First-principles data

Crystal; Symmetry; Functional; Remark; Result
GeSe(100) with a Dy(10-10) overlayer, lattice match 3; -; r2SCAN+rVV10 with HSE06 band edges; "this method failed a lab check: a barrier's change between two metals on one substrate; 4f levels left out"; "electron barrier 0.123 eV; hole barrier 1.21 eV"
Cmc21 Rb2S3(010) on Cm AlGa3N4(010) [wurtzite (11-20)]; -; r2SCAN+rVV10 with HSE06 band edges; -; "valence offset (film less substrate) 1.20 eV; conduction offset (film less substrate) -0.137 eV"
SrTiO3(110) with a CsICl2(01-12) overlayer; -; r2SCAN+rVV10; -; "work of separation 0.425 J/m²; shortest distance across 2.79 Å; interface dipole -0.505 eV"
AlAsSZn; No. 31; r²SCAN; -; energy of formation -0.80 eV/atom
P4/mmm TiAl(101) on Pnma SrTa2O6(100); -; r2SCAN+rVV10; this method failed a lab check: work of separation; work of separation 1.45 J/m²
amorphous SiO2/HfO2 with a mixed-oxide dipole layer (50% Ba, 50% In); -; r²SCAN; a learned potential made the glass; "threshold shift -0.942 V; added thickness 2.74 Å; energy per cation from its crystalline oxide -0.677 eV"
P63/mmc MoS2(0001) on Fm-3m Rb2O(111); -; r2SCAN+rVV10; -; "work of separation 0.408 J/m²; shortest distance across 3.31 Å; interface dipole 2.94 eV"
tungsten carbide-type TaN(10−10)–Cd(0001) interface; -; r2SCAN+rVV10; -; "work of separation 0.950 J/m²; work of adhesion (at most twice the metal's surface energy) 0.919 J/m²; contact angle 0 degrees; spacing 2.63 Å"
Nb2Se3(10-1) with a CoSi(110) overlayer; -; r2SCAN+rVV10; -; "work of separation 0.588 J/m²; shortest distance across 2.39 Å; contact potential 0.199 eV"
Al5C3N(0001) with a TiN(100) overlayer; -; r2SCAN+rVV10; this method failed a lab check: work of separation; work of separation 1.33 J/m²
CsICl2(01-12) with a hexagonal C(0001) overlayer, lattice match 3; -; r2SCAN+rVV10; this method failed a lab check: work of separation; work of separation 0.166 J/m²
rhombohedral MoS2(0001)/Ca3GeO(110) interface; -; r2SCAN+rVV10 with HSE06 band edges; -; "valence offset (film less substrate) -0.995 eV; conduction offset (film less substrate) -0.194 eV"
Ba2ZnN2(101) with a MnBi(10-11) overlayer; -; r2SCAN+rVV10; -; "shortest distance across 1.94 Å; interface dipole 2.77 eV"
Cu(100) with a NiMnSb(100) overlayer; -; r2SCAN+rVV10; -; "work of separation 2.79 J/m²; shortest distance across 2.19 Å; contact potential -0.832 eV"
zinc-blende GeSi; F-43m; r²SCAN; -; "work of adhesion to Mg(0001) by r2SCAN 1.29 J/m²; energy of the interface with Mg(0001) by r2SCAN 0.70 J/m²; wetting ratio with Mg(0001) by r2SCAN 1.054"
β-Ga2O3/β-Al0.75In0.5Ga0.75O3 heterojunction, coherently strained to (010)-oriented β-In0.25Ga1.75O3; -; a dielectric-dependent hybrid+SOC; -; "electron barrier from the first layer into the second 0.0699 eV; calculated first layer's gap 4.86 eV; calculated second layer's gap 4.94 eV"
PdHg(110) with a hexagonal C(0001) overlayer; -; r2SCAN+rVV10; -; "work of separation 0.455 J/m²; shortest distance across 3.35 Å; contact potential -0.0499 eV"
Ca3VN3(100) with an YRh2(100) overlayer; -; r2SCAN+rVV10; this method failed a lab check: work of separation; work of separation 1.98 J/m²
TmMg(100) with an In(110) overlayer; -; r2SCAN+rVV10; -; "work of separation 2.33 J/m²; shortest distance across 3.02 Å; contact potential 0.933 eV"
Mo2C(101)–Pb(111) interface; -; r2SCAN+rVV10; -; "work of separation 2.09 J/m²; work of adhesion (at most twice the metal's surface energy) 0.931 J/m²; contact angle 0 degrees; spacing 2.00 Å"
InGaSb (In fraction 0.5)/In0.875Ga0.125As0.4375Sb0.5625 heterojunction, coherently strained to (110)-oriented InP0.375Sb0.625; -; HSE06+SOC; a layer has next to no gap; "electron barrier from the first layer into the second -0.452 eV; hole barrier from the first layer into the second 0.222 eV; calculated first layer's gap 0.273 eV; calculated second layer's gap 0.0425 eV"
interface between NiGa and InAs(001); -; r²SCAN; -; interface energy 0.895 J/m²
R-3m Bi3Se4(0001) on Pnma GeSe(001); -; r2SCAN+rVV10; this method failed a lab check: work of separation; work of separation 0.234 J/m²
I23 Bi12SiO20(100) on P3121 GeO2(10-11); -; r2SCAN+rVV10; -; shortest distance across 1.72 Å